Computed values

Q: What does r²SCAN give for a Zn atom (bonded to 4 O; to 5 O without the defect; 3.21 Å from the defect) at interstitial H (charge -1; as H on metal; nearest metals Zn at 1.6 Å, In at 1.9 Å, Zn at 2.1 Å, Zn at 2.6 Å and Zn at 3.2 Å) in a-InZnO (In:Zn = 1:2) (remark: such values missed their lab check; a learned potential made the glass; usually not the lowest form at this charge)?
A: The ⁶⁷Zn quadrupolar coupling constant C_Q is 29.2 MHz and the quadrupolar asymmetry parameter η$_Q$ is 0.14.

Task: estimate the r2SCAN+rVV10 on rescaled PBEsol geometries result for adsorbed atomic O on the (110) surface of RuAl (Pm-3m) (unreconstructed, with the step along [1-11], on the vicinal (5 4 -1) surface with terraces 10.9 Å wide, one O per 10.3 Å of step, with O at the step, bonded to 1 Al of the step's edge and 1 Ru of the step's edge) (remark: not checked against measurements; run without spin, though a magnetic state may lie lower).
Answer: ΔE vs. lowest-energy terrace site 0.02 eV

Q: What does binary-encounter-Bethe (BEB) theory on G0W0 levels//ωB97X-D3(BJ) give for gaseous Si(OEt)3 (name: triethoxosilicon) (remark: not checked against measurements)?
A: The electron-impact total ionization cross section (TICS) at 8 eV is 0.0233 Å², the electron-impact total ionization cross section (TICS) at 10 eV is 0.253 Å², the electron-impact total ionization cross section (TICS) at 12 eV is 0.767 Å², the electron-impact total ionization cross section (TICS) at 15 eV is 2.97 Å², the electron-impact total ionization cross section (TICS) at 20 eV is 8.40 Å² and the electron-impact total ionization cross section (TICS) at 30 eV is 16.8 Å².

Task: estimate the HSE06 + one-dimensional multiphonon theory result for a hydrogen interstitial defect (H$_{\mathrm{i}}$) in 2H-tungsten diselenide (P6$_3$/mmc) (N↑ − N↓ equivalent to 0 μB at q = +1 and 1 μB at q = 0) (remark: from an extrapolated curve; near or past the s-wave limit, so it only shows fast capture; such values missed their lab check badly, and real capture can be far faster).
Answer: σ$_n$ (direct multiphonon, 300 K, q = +1) 4.1e-13 cm², σ$_n$ (direct multiphonon, 150 K, q = +1) 7.4e-13 cm², σ$_n$ (direct multiphonon, 450 K, q = +1) 2.7e-13 cm², nonradiative electron capture coefficient at 300 K, direct multiphonon emission, for a center initially in charge state +1 7.3e-06 cm³/s and activation energy of the electron capture cross-section near 300 K, charge state +1 -0.03 eV

Q: What does r2SCAN+rVV10//rev-vdW-DF2 give for SiH$_3$SiH$_2$ on the Ni-terminated (100) surface of δ-Ni$_2$Si (axes b < a < c) bearing 2.9 PF$_3$ species per nm² (surface cell area 1.05 nm²) (remark: the same calculation in rev-vdW-DF2 missed its lab check on clean surfaces; the layer rearranges into a higher form than its reference, and a lower one may exist)?
A: The formation energy relative to SiH$_4$(g) and H$_2$(g) is -2.75 eV.

Q: What does HSE give for F on O's site next to Ge on La's site in hexagonal La2O3 (P-3m1) (charge +1, spin 1/2, on the O site with 6 La at a mean 2.73 Å, about Cs symmetry, nucleus: Ge with 4 O at 1.88 to 1.93 Å, part of the defect and with the most spin) (remark: this charge is never the stable one; the isotropic part lacks core polarization)?
A: The smallest-magnitude principal value of the ⁷³Ge hyperfine tensor is -679 MHz, the intermediate-magnitude principal value of the ⁷³Ge hyperfine tensor is -679 MHz and the ⁷³Ge principal hyperfine coupling constant (largest in magnitude) is -717 MHz.

Task: estimate the r2SCAN on HSE06 geometries result for the hydrogen–lanthanum complex (H$_{\mathrm{i}}$–La$_{\mathrm{Hf}}$) in zircon-type hafnium silicate (charge +2, spin 1, about C1 symmetry, nucleus: O with 1 Si at 1.66 Å and 2 Hf at 2.20 to 2.31 Å, 7.76 Å from the atom with the most spin) (remark: the defect's images may have set the spin's place; the sign means little, as η is near 1).
Answer: ¹⁷O quadrupole coupling constant -4.32 MHz

Task: estimate the G0W0@r2SCAN + r2SCAN relaxation energies result for interstitial Mo in luzonite Ga3AlAs4 (P-43m) (an ordered alloy) (remark: a lower state may be missing; less sure for a partly filled d or f shell; not converged with the cell's size; not checked against measurements).
Answer: ε(+/0) − E$_v$ 0.87 eV

Q: What does r²SCAN give for the strontium–gallium complex (Sr$_{\mathrm{Zr}}$–Ga$_{\mathrm{Zr}}$) in baddeleyite (zirconia) (charge -3, atom: O with 1 Ga at 1.87 Å, 1 Zr at 2.02 Å and 1 Sr at 2.36 Å, 1.9 Å from the defect)?
A: The ground-state Bader charge of O is -1.31 e and the Δq$_{Bader}$(O) relative to the pristine bulk is -0.01 e.

Q: What does r2SCAN+rVV10 on rev-vdW-DF2 geometries give for an ordered monolayer of the sulfonic acid C12H26O3S (R-SO3H → RSO3* + ½ H2, R = dodecyl) on clean Ag(111) single-crystal surface (3.97 molecules per square nanometre, with 2 in the computational cell) (remark: this kind of calculation missed its lab check; such changes were mostly too negative)?
A: The work function difference (coated minus uncoated) is -0.97 eV.

Q: What does r²SCAN give for an iron substitutional on titanium (Fe$_{\mathrm{Ti}}$) in anatase titanium dioxide (N↑ − N↓ equivalent to 4 μB at q = +2 and 3 μB at q = +1) (remark: the same atoms are lower as another defect; the spin is unsure; the host also self-traps holes; from an extrapolated curve; such barriers missed their lab check, and real ones can be far lower)?
A: The classical thermal barrier for hole capture from the 1D configuration-coordinate model, starting charge state +1 is 0.13 eV and the Marcus barrier height for hole trapping at the defect with charge +1 is 0.15 eV.

Q: What does r2SCAN with HSE06 band edges give for an yttrium substitutional on silicon (Y$_{\mathrm{Si}}$) in Si$_2$CN$_4$ (silicon carbodiimide nitride) (Aea2) (growth conditions Δμ_Y = -5.13 eV and Δμ_Si = -2.98 eV, measured from the elemental solids or gases) (remark: the host itself is unstable; the chemical potentials are unsure; not converged with the cell's size; not checked against measurements)?
A: The defect formation energy of the +2 charge state for E$_F$ at the valence band edge is 2.95 eV, the defect formation energy of the -1 charge state for E$_F$ at the valence band edge is 5.08 eV and the energy of defect formation with the Fermi level at the gap centre is 2.20 eV.